{"compound": "a single Cu adatom on Zr(0001)", "method": "DFT-PBEsol", "distance to the nearest Zr atom (at the easiest hop's saddle) [Å]": 2.59, "height above the clean surface's outermost atom (at the easiest hop's saddle) [Å]": 1.84, "magnitude of its Hirshfeld spin moment (at the easiest hop's saddle) [μB]": 0.00}